Compound & Space group & Functional & E$_g$^HSE06 [eV] \\
\hline
CrVTe$_2$I & Pnma, orthorhombic & HSE06 & 0.64 \\